First-principles data

At the r2SCAN+D3(BJ) level, a (010)-oriented ordered Mg0.2Cd0.4Zn0.4S surface (Imm2, orthorhombic) (7.9 Å film) (remark: doubtful: it includes the strain energy of another functional's geometry) shows a specific surface energy of 0.64 J m⁻².

According to PET-OMAD-S (machine-learned potential), a (101)-oriented ordered Sr0.5Ca1.5Zn surface (P4/mmm, tetragonal) (14.3 Å film) has a specific surface energy of 0.63 J m⁻².